Formula; Case; Method; Remark; Result
Si(NH2)2(OH)-NHSiH3 + H2O reaction in aqueous solution (Si–N cleavage, silicon nitride cluster model); 2 further explicit waters, in pure water, associative path; LC-ωPBE-D3(BJ)/SMD//B3LYP-D4; this method missed its lab check; "Gibbs free energy of the reactant complex relative to the separated reactants at 25 °C 15.3 kJ/mol; relative Gibbs free energy of TS1 (Si-O bond forming and 2 H transfers, 25 °C, separated reactants set to zero) 58.2 kJ/mol; G(first intermediate, adduct) − G(separated reactants) at 25 °C -4.3 kJ/mol; ΔG of TS2 vs. separated reactants (H transfer, 25 °C) 32.5 kJ/mol; relative Gibbs energy of the adduct INT2 (25 °C, separated reactants as zero) 33.1 kJ/mol; Gibbs energy ΔG at 25 °C of the third intermediate (an adduct) referenced to infinitely separated reactants 15.9 kJ/mol"
the aqueous cleavage of the Zr-O bond of Zr(OH)3-OZr(OH)3 (a cluster model of ZrO2) by OH⁻; 1 further explicit water, etchant at 1 mol/L, hydrolysis; LC-ωPBE-D3(BJ)/SMD//B3LYP-D4; "this method missed its lab check; includes the metal's uptake of water; the metal may hold too few waters; with so few waters the separated reactants lie too high, so the etchant seems too reactive; forms with a further bridge, which can be much lower, were left out"; "Gibbs free energy of the reactant complex relative to the separated reactants at 25 °C -88.2 kJ/mol; Gibbs energy of the activated complex for zirconium–oxygen bond rupture minus that of the isolated reactants at 25 °C -32.7 kJ/mol; relative Gibbs energy of the post-reaction complex (25 °C, separated reactants as zero) -36.0 kJ/mol"
cleavage of the gallium-nitrogen (Ga-N) bond of the GaN model cluster Ga(OH)2(H2O)-NHGa(OH)2(H2O) by H2O2 in water, the O-O bond of H2O2 remaining whole; 3 further explicit waters, etchant at 1 mol/L, a path on which the metal first binds the new group; ωB97M-V/C-PCM//B3LYP-D4; "this method missed its lab check; includes the metal's uptake of water; the metal may hold too few waters; forms with a further bridge, which can be much lower, were left out"; "Gibbs free energy of the reactant complex relative to the separated reactants at 25 °C -19.9 kJ/mol; Gibbs free energy change from the separated reactants to the bond-intact intermediate bearing a new non-water ligand on the metal center at 25 °C -8.8 kJ/mol; relative Gibbs energy of the post-reaction complex (25 °C, separated reactants as zero) -20.5 kJ/mol"
breaking of the In-P bond in a cluster model of InP, In(OH)2(H2O)-PH2, on reaction with OH⁻ in the aqueous phase; 1 further explicit water, etchant at 1 mol/L, hydrolysis; LC-ωPBE-D3(BJ)/SMD//B3LYP-D4; "this method missed its lab check; includes the metal's uptake of water; the metal may hold too few waters; with so few waters the separated reactants lie too high, so the etchant seems too reactive"; "Gibbs free energy of the reactant complex relative to the separated reactants at 25 °C -50.1 kJ/mol; G_rel(TS1), separated-reactant reference, In–P cleavage, 25 °C 58.5 kJ/mol; ΔG(INT) vs. separated reactants, bond cleaved and no new non-water ligand on the metal, 25 °C 45.0 kJ/mol; ΔG of TS2 vs. separated reactants (H transfer, 25 °C) 45.9 kJ/mol; relative Gibbs energy of the post-reaction complex (25 °C, separated reactants as zero) -27.9 kJ/mol"
splitting of GeH(SiH3)2-SiH3 (model cluster for SiGe) at its Ge–Si bond by the OH⁻ anion together with the N(CH3)4⁺ cation in aqueous medium; 3 further explicit waters, etchant at 1 mol/L, its parts already together, direct path with no adduct; LC-ωPBE-D3(BJ)/SMD//B3LYP-D4; this method missed its lab check; "Gibbs free energy of the reactant complex relative to the separated reactants at 25 °C 25.7 kJ/mol; free energy of TS1 with respect to the isolated reactants at 25 °C (Ge–O bond forming, Ge–Si bond breaking, hydrogen transfer) 119.9 kJ/mol; relative free energy of the post-cleavage intermediate carrying a new group on its center (25 °C, sum of isolated reactants set to zero) 122.7 kJ/mol; ΔG of TS2 vs. separated reactants (H transfer, 25 °C) 127.9 kJ/mol; relative Gibbs energy of the post-reaction complex (25 °C, separated reactants as zero) 36.7 kJ/mol"
water attack on cluster-modeled SiO2 (Si(OH)2F-OSiH3) with Si-O bond rupture in aqueous solution; no further explicit waters, etchant at 1 mol/L, associative path; LC-ωPBE-D3(BJ)/SMD//B3LYP-D4; this method missed its lab check; "Gibbs free energy of the reactant complex relative to the separated reactants at 25 °C 6.0 kJ/mol; ΔG of TS1 for Si-O bond formation at 25 °C with respect to the separate reactants 44.1 kJ/mol; ΔGIM relative to the sum of the isolated reactants (adduct intermediate, T = 25 °C) 40.9 kJ/mol; free-energy change from the separated reactants to the second transition state (Si–O bond scission accompanied by hydrogen transfer) at 25 °C 124.3 kJ/mol; relative Gibbs energy of the post-reaction complex (25 °C, separated reactants as zero) 27.5 kJ/mol"
aqueous-phase oxidation of the Ge-Ge bond of GeH(GeH3)(OH)-GeH3 (Ge cluster model) by H2O2 + HCl; 3 further explicit waters, etchant at 1 mol/L, its parts already together, multistep oxidation; ωB97M-V/SMD//B3LYP-D4; this method missed its lab check; "Gibbs free energy of the reactant complex relative to the separated reactants at 25 °C 2.4 kJ/mol; G(first intermediate, adduct) − G(separated reactants) at 25 °C 5.4 kJ/mol; relative Gibbs energy of the adduct INT2 (25 °C, separated reactants as zero) 28.8 kJ/mol; Gibbs energy of the third transition state relative to the separated reactants (2 Ge-O bonds form, Ge-Ge breaks, O-O breaks and H transfer, 25 °C) 118.2 kJ/mol; relative Gibbs energy of the post-reaction complex (25 °C, separated reactants as zero) -366.5 kJ/mol"
acidic Ge–O hydrolysis (cluster: Ge(SiH3)3-OH, model for: SiGe, etchant: aq. H3O⁺); 3 further explicit waters, etchant at 1 mol/L, associative path; ωB97M-V/C-PCM//B3LYP-D4; this method missed its lab check; "Gibbs free energy of the reactant complex relative to the separated reactants at 25 °C 17.9 kJ/mol; Gibbs free energy of the first transition state (Ge-O bond formation and H transfer) relative to the separated reactants at 25 °C 34.9 kJ/mol; free-energy change from the separated reactants to the second transition state (Ge–O bond scission accompanied by hydrogen transfer) at 25 °C 32.2 kJ/mol; relative Gibbs energy of the post-reaction complex (25 °C, separated reactants as zero) 18.1 kJ/mol"